Computed values

PtCuAl4 (Cmme), indium dopant on an aluminum site (next to 11 Al and 4 Pt), sublattice concentration 1/24 / PBE / electronic density of states near the Fermi level (within about 0.4 eV) 0.380 states/eV per atom
Cu5Al3 (C2/m), Zn substituting for Cu (next to 2 Al and 10 Cu), 1 in 15 / RPBE / electronic density of states near the Fermi level (within about 0.4 eV) 0.284 states/eV per atom